DFT (r2SCAN) predicts that Ba2ZnAu (P3m1) has a ΔHf of -0.34 eV atom⁻¹.

DFT (PBEsol) predicts that SrCaAu2 (Fm-3m) has a θD^el of 171.2 K.

r2SCAN+D3(BJ) predicts that In2IClBr4 (P1) has a hole effective mass mh* harmonically averaged over directions of 1.328 mₑ, a max. Γ phonon freq. (computed cell) of 243.2 cm⁻¹ and an E_mix (ref. InClBr2 and InIBr2, both Cm) of 0.757 meV atom⁻¹.

vdW-DF-C09 gives ScSb2 (I4/mcm) an electronic density of states near the Fermi level (within about 0.2 eV) of 0.723 states/eV per atom.

SevenNet-l3i5 (machine-learned potential) predicts that Lu2Ni2Ga (Immm) has an incompressibility of 102 GPa.

DFT (PBEsol) predicts that Mg2Zn2S3Te (P3m1) has a C44 of 15.84 GPa, a Hill-averaged Poisson ratio of 0.344, a vL (polycrystal) of 4.796 km s⁻¹, a S-wave velocity of the polycrystalline material of 2.341 km s⁻¹ and a θD^el of 275.2 K.

optB88-vdW gives HfAg5 (P4/mmm) an incompressibility of 93 GPa.

DFT (r2SCAN) predicts that Sc2PdCuAl4 (Amm2) has an electronic density of states near the Fermi level (within about 0.2 eV) of 0.287 states/eV per atom.

PBEsol+DMFT gives MnInAl (P42/mmc) (remark: not the ground state) a largest long-lived d-shell local moment in the paramagnetic state of 1.789 Bohr magnetons, a largest instantaneous d-electron local moment of 2.545 Bohr magnetons and a mass enhancement factor of 4.055.

MS0 predicts that Rb2SnCd2Te4 (C2/m) has a ΔHf of -0.67 eV atom⁻¹.

DFT (LDA) gives Cu3Au-type PtNi3 an electronic density of states near the Fermi level (within about 0.2 eV) of 1.688 states/eV per atom, an average Fermi velocity of 2.501 10⁵ m/s, a spin polarisation in the vicinity of the Fermi level of -52.25 % and a maximum atom-resolved spin moment of 0.605 Bohr magnetons.

hybrid DFT (HSE06) gives Ba3SrAg4Se6 (Cm) an atomic volume of 28.0 A^3/atom.

DFT (r2SCAN) predicts that Sr3Al2SnGe (Imm2) has a ΔHf of -0.60 eV atom⁻¹.

DFT (r2SCAN) predicts that ZrPdCuSn (F-43m) has an a of 6.508 Å, a crystal density of 9.153 g/cm3 and an average distance from each atom to its closest neighbor of 2.818 Å.

DFT (LDA) gives In2Ga2As3Sb (P3m1) (remark: without LO-TO splitting) a highest phonon wavenumber at q = 0 (without LO–TO splitting) of 253 cm⁻¹.

DFT (r2SCAN) gives La2Ni2Sn (Immm) an atomic volume of 22.3 A^3/atom.

MACE-MPA-0 (machine-learned potential) predicts that Mg2HfPt3 (P4/mmm) has a C44 of 56.68 GPa and a Hill-averaged Poisson ratio of 0.368.

DFT (PBEsol) gives TiCuSiP (P4/nmm) an incompressibility of 151 GPa.

EAM (force field) gives Ta5Mo2 (I4/mmm) a C44 of 92.15 GPa, a Hill-averaged Poisson ratio of 0.334, a vL (polycrystal) of 4.513 km s⁻¹, a S-wave velocity of the polycrystalline material of 2.251 km s⁻¹ and a θD^el of 291.0 K.

HISS gives Sr2CaMoO6 (C2/m) (remark: without LO-TO splitting) a highest phonon wavenumber at q = 0 (without LO–TO splitting) of 852 cm⁻¹.

rVV10 predicts that Sb4Se3 (R-3m) (+2% uniaxial strain along [1-100]) has a lowest q = 0 optical phonon frequency ν_opt (minus sign if imaginary) of 26.99 cm⁻¹.

PET-OMat-S (machine-learned potential) predicts that ZnSi (P21/m) has a ΔHf of 0.20 eV atom⁻¹.

DFT (r2SCAN) gives Ti2AgNiAl2 (P-6m2) an electronic density of states near the Fermi level (within about 0.2 eV) of 0.918 states/eV per atom, an unscreened plasma energy averaged over polarisation directions of 4.225 eV, an unscreened plasma energy in the basal plane of 2.471 eV, a c-axis Drude plasma frequency of 6.429 eV, a product of resistivity and electron mean free path, averaged over directions of 9.922 10⁻¹⁶ Ω m² and a product of resistivity and electron mean free path in the ab plane of 27.35 10⁻¹⁶ Ω m².

rSCAN predicts that KInH2 (Cmcm) (remark: doubtful) has a hole effective mass mh* harmonically averaged over directions of 0.324 mₑ.

DFT (r2SCAN) predicts that zinc-blende SiGe (F-43m) (+2.4% shear strain between [001] and [110]) has a total energy per atom referenced to zero strain of 2.981 meV atom⁻¹ and a shear stress τ of 1.863 GPa.

PET-OMat-S (machine-learned potential) gives Co4Pt (Immm) a G_Hill of 91.94 GPa, an E_VRH of 232.9 GPa, a Hill-averaged Poisson ratio of 0.267, a vL (polycrystal) of 4.913 km s⁻¹, a S-wave velocity of the polycrystalline material of 2.772 km s⁻¹ and a θD^el of 401.4 K.

DFT (PBEsol) predicts that Mg3ZnO4 (P4/mmm) has an atomic volume of 9.4 A^3/atom.

OFR2 gives Pb3CdSe2Te2 (R3m) a computed smallest direct gap of 0.816 eV.

HISS gives Rb2CrH5 (P4/mmm) (remark: not the ground state) an atomic volume of 17.9 A^3/atom.

hybrid DFT (HSE06) predicts that Lu2TaNbSe8 (C2) has an atomic volume of 24.2 A^3/atom.

HISS predicts that RbCuZnSe2 (Cmme) has an incompressibility of 21 GPa.

SevenNet-0 (machine-learned potential) predicts that Mg2PdZn (Immm) has an atomic volume of 16.8 A^3/atom.